Calculated properties

According to r²SCAN+rVV10, O vacancy near the amorphous HfO2/amorphous SiO2 interface (model 2) (0.3 Å into the amorphous HfO2 from interface 1, total charge 0, reaction: the O vacancy + H2 → 2 H on its cations) (remark: one path at one site in one model; the H2 is bound to the site; may include a change elsewhere in the stack; a doubtful saddle; no saddle lies above both ends; not checked against measurements) has an ETS − E(site⁰) − E(H2, gas) of 0.76 eV.